Simulation summary

Calculations on Zn on B's site in BN in F-43m (charge 0, spin 1/2, about C3v symmetry, nucleus: B with 4 N at 1.50 to 1.58 Å, 3.19 Å from the atom with the most spin, mean of 6 alike) with DD-PBE0 on HSE06 geometries (remark: the sign means little, as η is near 1) yield a boron-11 quadrupole coupling constant (QCC) of -0.46 MHz.